- PtPb3P2 (space group P1, no. 1): BLYP (remark: doubtful: it includes the strain energy of another functional's geometry) heat of formation -0.02 eV/atom
- CuAl2B6 (space group R-3m): GGA-PBEsol heat of formation 0.03 eV/atom
- Ga3Al2N3Sb2 (space group R3m, no. 160): GGA-PBE (remark: doubtful: it includes the strain energy of another functional's geometry) heat of formation -0.26 eV/atom
- YScAl2N4 (space group R-3m, no. 166): LDA heat of formation -1.80 eV/atom
- HfSnSi2O8 (space group I-4m2, no. 119): SevenNet-l3i5 (machine-learned potential) heat of formation -2.62 eV/atom
- VTaGe2 (space group R-3m, no. 166): optB88-vdW (remark: doubtful: it includes the strain energy of another functional's geometry) heat of formation 0.10 eV/atom
- Ge3TiO8 (space group Cmmm, no. 65): SevenNet-0 (machine-learned potential) (remark: doubtful: it relaxed to a cell whose proportions differ from the given one's by over 8%) heat of formation -1.51 eV/atom
- BAl3P2As2 (space group Pmm2, no. 25): MS2 (remark: doubtful: it includes the strain energy of another functional's geometry) heat of formation -0.40 eV/atom
- Ti2Se3Te (space group P3m1, no. 156): rev-vdW-DF2 heat of formation -0.92 eV/atom
- WSnMo2Te8 (space group P3m1, no. 156): rev-vdW-DF2 heat of formation -0.11 eV/atom
- SrO (space group P63/mmc), started as P63/mmc: TPSS heat of formation -2.72 eV/atom; vs measured: SrO (Fm-3m): formation enthalpy -590.4 kJ/mol, or -3.06 eV/atom (298 K)
- HfPtSe4 (space group P2/m, no. 10): PET-OMAD-S (machine-learned potential) (remark: doubtful: it includes the strain energy of another functional's geometry) heat of formation -0.77 eV/atom